wurtzite CoO(0001) with 5.7 bridging OH per nm² (a model of cobalt's native oxide) versus methylated amorphous SiO2 (a model of SiOCH), with 2.8 Si-CH3 and 1.4 OH per nm², initial uptake of bis(ethylcyclopentadienyl)ruthenium after the inhibitor acetic acid (100 Pa; a layer with a one-molecule gap in each cell wherever it stays, which leaves SiOCH with none), at 10 Pa precursor by transition-state theory on optB88-vdW//r²SCAN+rVV10 (no better than guessing on published processes) (remark: r2SCAN+rVV10 missed its lab check on sticking probabilities; first steps on ideal surfaces, not a film's selectivity; one patch of a glass that a learned potential made; the limits are for a further step that takes 1 s or no time; the slab may have a lower form; this approach missed its lab check on selectivity; this method nearly closes the oxide's gap; uptake on SiOCH may be too high; uptake on oxidised Co may be too low) → lower limit of log10 of the uptake rate on oxidized Co over that on SiOCH at 150 °C -6.3, upper bound on log10(r$_{ox}$-Co/r_SiOCH) at 150 °C -2.6